Calculated properties

HfZr2N3 [Immm, No. 71], (010) facet, 4.5 Å film
functional: GGA-PBEsol
density of states within about 0.2 eV of the Fermi level: 0.392 states/eV per atom

Hf4C3N [R-3m, No. 166]
functional: GGA-PBE
density of states within about 0.2 eV of the Fermi level: 0.149 states/eV per atom

WGeSi [C2/m, No. 12]
functional: GGA-PBEsol
density of states within about 0.2 eV of the Fermi level: 0.178 states/eV per atom

Ga [Cmce, No. 64], (100) facet, 6.8 Å film
functional: BLYP
remark: doubtful
density of states within about 0.2 eV of the Fermi level: 0.498 states/eV per atom

gamma-MoC [P-6m2]
functional: GGA-PBE
density of states within about 0.2 eV of the Fermi level: 0.213 states/eV per atom
mean Fermi velocity: 5.598 10⁵ m/s

Co2PtAl [Pmmm, No. 47]
functional: revPBE
density of states within about 0.2 eV of the Fermi level: 1.178 states/eV per atom
mean Fermi velocity: 2.293 10⁵ m/s
spin polarisation near the Fermi level: -66.95 %
largest spin moment on one atom: 1.229 μB

L10 PtMn, (101) facet, 8.9 Å film
functional: r²SCAN
remark: not the ground state
density of states within about 0.2 eV of the Fermi level: 0.378 states/eV per atom
spin polarisation near the Fermi level: -23.20 %
largest spin moment on one atom: 4.226 μB

Cu2Sb-type MnAlGe [P4/nmm, No. 129], (100) facet, 3.9 Å film
functional: vdW-DF2
density of states within about 0.2 eV of the Fermi level: 0.874 states/eV per atom
spin polarisation near the Fermi level: -51.30 %
largest spin moment on one atom: 3.471 μB

Ti3CN2 [P2_1/m, No. 11], (100) facet, 10.5 Å film
functional: LDA
density of states within about 0.2 eV of the Fermi level: 0.410 states/eV per atom

CaMgSi, (11-20) film, about 9 Å thick (on the ordered crystal's own axes), with Cd for the outermost Mg
functional: GGA-PBEsol
density of states within about 0.2 eV of the Fermi level: 0.598 states/eV per atom

L10 AuCu [P4/mmm], (110) surface, 4.0 Å film
functional: WC
density of states within about 0.2 eV of the Fermi level: 0.341 states/eV per atom

orthorhombic NiGe [Pnma], (100) surface, 7.9 Å film
functional: PBEsol+SOC
density of states within about 0.2 eV of the Fermi level: 0.536 states/eV per atom

InBNSb [R3m, No. 160], (11-20) facet, 7.2 Å film
functional: GGA-PBEsol
density of states within about 0.2 eV of the Fermi level: 0.220 states/eV per atom

LaPd2Sb2 [P4/nmm], (100) surface, 4.6 Å film
functional: r²SCAN
density of states within about 0.2 eV of the Fermi level: 0.520 states/eV per atom

CoNiSi4 [I41/amd], (110) surface, 7.6 Å film
functional: rev-vdW-DF2
density of states within about 0.2 eV of the Fermi level: 0.379 states/eV per atom

Pt2PBr [R3m, No. 160]
functional: GGA-PBE
density of states within about 0.2 eV of the Fermi level: 0.224 states/eV per atom
mean Fermi velocity: 3.644 10⁵ m/s

PbSi2Ge3 [Imm2, No. 44], (010) facet, 12.2 Å film
functional: GGA-PBEsol
density of states within about 0.2 eV of the Fermi level: 0.202 states/eV per atom

TiN, (001) facet, 6.3 Å film
functional: BLYP
density of states within about 0.2 eV of the Fermi level: 0.399 states/eV per atom

LiPdGa2 [Fm-3m, No. 225]
functional: GGA-PBE
density of states within about 0.2 eV of the Fermi level: 0.260 states/eV per atom
mean Fermi velocity: 10.06 10⁵ m/s

Fe3Co2Ni [Cmmm], (100) surface, 3.8 Å film
functional: GGA-PBEsol
density of states within about 0.2 eV of the Fermi level: 0.894 states/eV per atom
spin polarisation near the Fermi level: -64.48 %
largest spin moment on one atom: 2.878 μB

1T-TiSe2, freestanding sheet, 4 layers
functional: rSCAN
density of states within about 0.2 eV of the Fermi level: 0.236 states/eV per atom

Hf4CN [Cmmm]
functional: GGA-PBEsol
density of states within about 0.2 eV of the Fermi level: 0.484 states/eV per atom
shear modulus (Hill average): 106.9 GPa
Young's modulus (Hill average): 272.3 GPa
Poisson's ratio (Hill average): 0.274
longitudinal speed of sound in a polycrystal: 5.090 km/s
transverse speed of sound in a polycrystal: 2.841 km/s

HfTiN [Cmmm], (100) surface, 13.9 Å film
functional: LDA
density of states within about 0.2 eV of the Fermi level: 0.597 states/eV per atom

IrAl3 [P6_3/mmc, No. 194], (11-20) facet, 6.4 Å film
functional: GGA-PBEsol
density of states within about 0.2 eV of the Fermi level: 0.350 states/eV per atom